Calculated properties

| Crystal | Space group | Case | Theory | Remark | Result |
|---|---|---|---|---|---|
| 2H-WTe2 | - | freestanding sheet, 3L | HSE06@PBE | - | E_vac − E_VBM 4.74 eV |
| SnBiSbS4 | R3m | freestanding sheet, 1-layer slab | rVV10 | - | average distance from each atom to its closest neighbor 2.814 Å; geometric thickness (center to center of the outermost atoms) 10.11 Å; unit-cell edge length a 4.050 Å |
| Hg2PI | R3m | - | PBE | - | mean density of states in a window of roughly ±0.4 eV centred on EF 0.079 states/eV per atom |
| Hf4ZrSe10 | C2/m | sheet, 1 layer | rev-vdW-DF2 | - | E_vac − E_VBM 5.68 eV |
| In6AlP5As2 | R3m | - | PET-OMAD-S (machine-learned potential) | - | elastic constant C44 26.08 GPa |
| AlB2-type VB2 | P6/mmm | carbon replacing boron, 1/16 substitution | PBEsol | - | unit-cell edge length a 2.964 Å; unit-cell parameter c 3.004 Å; average nearest-neighbor distance at the 3-coordinate dopant site 1.670 Å; lattice volume change on a per-atom basis -0.588 % |
| Sr2CuO4(001) surface | I4/mmm | d_slab = 12.1 Å | PBE | - | workfunction 3.42 eV |
| AgAuTe(100) surface | Cmcm | d_slab = 6.6 Å | PBEsol | - | conduction band minimum below the vacuum level 4.18 eV |
| Ga2AlP2As | Cm | - | PBEsol | without LO-TO splitting | highest-frequency Γ mode without LO–TO splitting 430 cm⁻¹ |
| Al3As2Sb(100) surface | Imm2 | d_slab = 4.1 Å | HSE06 | - | E_vac − E_VBM 5.92 eV |
| MnB | - | (001) thin film, ≈8 Å thick, Mn → Co substitution at the outermost Mn sites | PBE | - | mean density of states in a window of roughly ±0.2 eV centred on EF 0.645 states/eV per atom; near-EF spin polarization 15.00 %; highest spin magnetic moment among all atomic sites 1.802 μ_B |
| TiFe3Co2 | Cmmm | - | PET-OMat-S (machine-learned potential) | - | atomic volume 12.0 Å3/atom |
| 2H-Si0.5Ge0.5(10-10) surface | - | H-passivated thin film, t = 13.6 Å | MACE-MPA-0 (machine-learned potential) | - | surface formation energy with respect to the bulk and H2 molecules 0.143 J/m² |
| GaSb(100) surface | I-4m2 | d_slab = 21.8 Å | PET-OMAD-S (machine-learned potential) | - | γ_surf 0.38 J/m² |
| TaNbN | P31m | fluorine replacing nitrogen (site 2 of 2), 1/9 substitution | TPSS | - | mean density of states in a window of roughly ±0.4 eV centred on EF 0.471 states/eV per atom |
| YHfCoNi(010) surface | Pmc2_1 | d_slab = 10.3 Å | PBE | - | average distance from each atom to its closest neighbor 2.546 Å; distance between the top and bottom atomic planes of the slab 9.290 Å; shortest interatomic contact 2.410 Å |